Calculated properties

SbVN<sub>2</sub>Cl<sub>2</sub> (space group R3m), sheet, 1 layer
functional: PBE+D3(BJ)
net magnetic moment: 0.05 μB per atom

As2FeAlO6 (space group R3m)
functional: LDA+U
net magnetic moment: 0.50 μB per atom

CoS2 (space group Pa-3)
functional: PBE
net magnetic moment: 0.30 μB per atom
expt.: saturation moment per atom 0.28 μB (ground state)

AlCo<sub>3</sub>Fe<sub>2</sub> (space group P4/mmm)
functional: PBE
net magnetic moment: 1.62 μB per atom

ordered Sr<sub>3</sub>Mg<sub>0.5</sub>Cd<sub>0.5</sub>IrO<sub>6</sub> (space group R32)
functional: LDA
net magnetic moment: 0.08 μB per atom

corundum V2O3 (space group R-3c)
functional: PBE
net magnetic moment: 0.45 μB per atom

Mn3Ni6InGa2 (space group P-3m1), (10-10) surface, 10.8 Å film
functional: PBE
net magnetic moment: 1.06 μB per atom

CoIr2 (space group P-3m1), (0001) surface, 19.1 Å film
functional: WC
net magnetic moment: 0.54 μB per atom